First-principles data

* low-density non-crystalline InGaZnO4 (mass density 4.75 g/cm³), Zn atom (bonded to 4 O at 1.96 to 2.04 Å), melt-quench model no. 7, without defects: HSE06 on r2SCAN geometries (remark: such values missed their lab check; a learned potential made the glass) quadrupole coupling C_Q of ⁶⁷Zn -13.8 MHz
* amorphous SiO2 with 4.1 OH per nm², etch step (*O)2SiF2 + HF(g) + MeOH(g) → (*O)SiF3 + *OH + CH3OH(g) (HF breaking the Si-O back bond, with MeOH as the proton's relay; once the site has reacted with 1 HF), at the Si that starts bonded to F at 1.57, F at 1.58, O at 1.60 and O at 1.61 Å, whose 1.61 Å bond breaks, 1.45 nm² cell: transition-state theory on HSE06-D3(BJ)//r2SCAN+rVV10 with a CCSD(T) cluster correction (remark: r2SCAN+rVV10 missed its lab check on barriers; a higher saddle may lie on the way; one patch of a glass that a learned potential made; one site of one small amorphous model; the products lie above the transition state; the surface is metastable, as it has a lower form) log10 of the rate constant of crossing the barrier in s⁻¹ (from the adsorbed state, 25 °C) 1.2, log10 of the rate constant of crossing the barrier in s⁻¹ (from the adsorbed state, 250 °C) 5.7, log10 of the rate constant of crossing the barrier in s⁻¹ (from the adsorbed state, 600 °C) 8.0
* free pair of neutral rubidium and antimony atoms, lowest state found, positive when the dipole vector (− to +) points toward Sb: scalar-relativistic r2SCAN dipole moment (0.3 Å apart) -2.46 D, dipole moment (0.35 Å apart) -3.84 D, dipole moment (0.4 Å apart) -3.61 D, dipole moment (0.45 Å apart) -0.99 D, dipole moment (0.5 Å apart) -1.08 D, dipole moment (0.6 Å apart) -2.96 D
* amorphous ternary oxide containing gallium and zinc in a mole ratio of 1 to 1, O atom (bonded to 2 Ga and 1 Zn at 1.83 to 1.98 Å), melt-quench model no. 2, without defects: r2SCAN with semicore states (remark: such values missed their lab check; a learned potential made the glass) quadrupole coupling C_Q of ¹⁷O 3.94 MHz